According to r²SCAN+U, YVO3 (P21/c) has a gap slope with pressure of -5.0 meV/GPa, a calculated gap slope with log volume of 1.00 eV, a calculated least direct gap slope with log volume of 0.78 eV, a log moment slope with log volume of 0.27 and a hydrostatic bulk modulus of 198 GPa.

At the HSE06 with spin–orbit coupling level, conduction electrons in ordered Cd0.2Zn0.8Te (P3m1) shows a highest power factor over relaxation time (300 K) of 1.6 ×10¹⁰ W/(m K² s), a highest power factor over relaxation time (600 K) of 9.4 ×10¹⁰ W/(m K² s) and a highest power factor over relaxation time (900 K) of 29 ×10¹⁰ W/(m K² s).

According to r²SCAN with HSE06 band edges, a substitutional tungsten impurity at the tantalum site in natrotantite (Na2Ta4O11) (Wyckoff site 6b, x = 0, y = 0, z = 0) has a transition level above valence band (-2/-3) of 4.63 eV and a transition level below conduction band (-2/-3) of 0.38 eV.

At the r²SCAN+rVV10 and r²SCAN level, Tl3PbBr5 (P212121) shows an electron polaron mass of 1.4 m_e.

According to r²SCAN+U, CsVOF3 (Pbam) (temperature: 300 K) has a lattice thermal conductivity (c) of 2.4 W/(m K).

According to r²SCAN with spin–orbit coupling, Hf4Fe2In5 (P2/m) has an orbital moments (spins along b, Fe) of 0.038 μB and an orbital moments (spins along [1 0 −0.39], Fe) of 0.052 μB.

According to r2SCAN, CePtZn (Pnma) has a field gradient Vzz (Pt) of 33.5 ×10²¹ V/m² and a field gradient's asymmetry (Pt) of 0.47.

According to r²SCAN with spin–orbit coupling, conduction electrons in hexagonal ZnIn2S4 (P-3m1) (remark: The undoped crystal's own electrons and holes change the coefficient by 10 μV/K or more up to 10¹⁸ per cm³ at 600 K and up to 10¹⁹ at 900 K, and the second set's often at heavier doping and lower temperature too. Those values hang on the gap, and on giving electrons and holes the same relaxation time. r2SCAN usually makes a gap too narrow. HSE06 gives these bands a gap of 1.00 eV) has a highest power factor over relaxation time (300 K) of 1.8 ×10¹⁰ W/(m K² s), a highest power factor over relaxation time (600 K) of 4.0 ×10¹⁰ W/(m K² s) and a highest power factor over relaxation time (900 K) of 5.8 ×10¹⁰ W/(m K² s).

At the r²SCAN+U level, CaY3Ti4O12 (P1) shows an other spins edge below the valence band top of 3.10 eV and an other spins edge above the conduction band bottom of 0.07 eV.

At the HSE06 with spin–orbit coupling level, valence-band holes in CaBi2O6 (P-31m) (remark: The holes are so heavy that they may hop rather than move in bands, which the calculation assumes) shows a Seebeck coefficient at 900 K (doping 1e+18 per cm³) of 921 μV/K, a Seebeck coefficient at 900 K (doping 1e+19 per cm³) of 723 μV/K, a Seebeck coefficient at 900 K (doping 1e+20 per cm³) of 524 μV/K and a Seebeck coefficient at 900 K (doping 1e+21 per cm³) of 328 μV/K.

According to r2SCAN, TmCr4Al8 (I4/mmm) has a Neel temperature without 4f moments of 1690 K and a fastest magnon speed of 130 km/s.

At the r²SCAN+rVV10 level, K6OCl3 (R-3c) shows a quadrupole coupling size (O) of 0.232 MHz, a highest NQR line (O) of 0.070 MHz, a field gradient Vzz (Cl) of -0.63 ×10²¹ V/m², a field gradient's asymmetry (Cl) of 0.16, a quadrupole coupling size (Cl) of 1.24 MHz and a highest NQR line (Cl) of 0.625 MHz.

According to r²SCAN with spin–orbit coupling, Mn2TaSe6 (C2/m) has an orbital moments (spins along [−0.70 0 1], Mn) of 0.029 μB, an orbital moments (spins along [−0.70 0 1], Ta) of -0.019 μB and an orbital moments (spins along b, Mn) of 0.027 μB.

At the r2SCAN level, PdAgAuAl (P4mm) shows a field gradient Vzz (Au) of -0.03 ×10²¹ V/m².

At the r2SCAN level, the Mössbauer hyperfine parameters of 197Au in BaMgAu2Ga2 (P-3m1) shows a quadrupole splitting (Au) of 1.14 mm/s, a field gradient Vzz (Au) of 10.7 ×10²¹ V/m² and a field gradient's asymmetry (Au) of 0.00.

According to r2SCAN, the 197Au Mössbauer spectrum of NbPd2Au (Pmmn) has a quadrupole splitting (Au) of 1.42 mm/s, a field gradient Vzz (Au) of 12.6 ×10²¹ V/m² and a field gradient's asymmetry (Au) of 0.61.

At the r2SCAN level, the Mössbauer hyperfine parameters of 193Ir in NbMn4Ir (F-43m) shows a quadrupole splitting (Ir) of -0.41 mm/s, a field gradient Vzz (Ir) of -2.65 ×10²¹ V/m² and a field gradient's asymmetry (Ir) of 0.00.

According to r2SCAN, the Mössbauer hyperfine parameters of 193Ir in eta-carbide-type Ti4Ir2O has a quadrupole splitting (Ir) of 1.02 mm/s, a field gradient Vzz (Ir) of 6.62 ×10²¹ V/m² and a field gradient's asymmetry (Ir) of 0.00.

At the r²SCAN with HSE06 band edges level, K on Ba's site in Ba4PtTi2O10 (Cmce) (site 8f at 0 0.23 0.1, in the growth that favours it most) (remark: further charges may be stable) shows a formation energy with Fermi level in mid gap of -0.32 eV.

According to HSE06, a complex of a substitutional fluorine impurity at the oxygen site and an oxygen vacancy in rhombohedral LaAlO3 has a transition level above valence band (+3/+2) of 3.44 eV, a transition level below conduction band (+3/+2) of 2.02 eV, a transition level above valence band (+2/+1) of 3.76 eV and a transition level below conduction band (+2/+1) of 1.70 eV.

At the HSE06 with spin–orbit coupling level, holes in CaIrIn4 (Pmma) shows a Seebeck coefficient at 900 K (doping 1e+18 per cm³) of 4 μV/K, a Seebeck coefficient at 900 K (doping 1e+19 per cm³) of 4 μV/K, a Seebeck coefficient at 900 K (doping 1e+20 per cm³) of 3 μV/K and a Seebeck coefficient at 900 K (doping 1e+21 per cm³) of 0 μV/K.

According to r2SCAN, AuRhSnSe3 (Cmcm) has a field gradient Vzz (Au) of -31.2 ×10²¹ V/m², a field gradient's asymmetry (Au) of 0.28, a quadrupole coupling size (Au) of 413 MHz and a highest NQR line (Au) of 209 MHz.

According to r2SCAN, Ti6RhIr (Cmmm) has a Curie Weiss temperature of -251 K.

According to r²SCAN with HSE06 band edges, gallium on the silver site in alpha-AgGaO2 (R-3m) (remark: further charges may be stable) has a zero phonon line (electron capture at charge +2) of 1.06 eV, a relaxation energy (electron capture at charge +2) of 0.52 eV, a mean phonon energy (electron capture at charge +2) of 57 meV, a lower bound on the Huang Rhys factor (electron capture at charge +2) of 9.0, a classical barrier to nonradiative capture (electron capture at charge +2) of 0.15 eV and an emission peak if radiative (electron capture at charge +2) of 0.55 eV.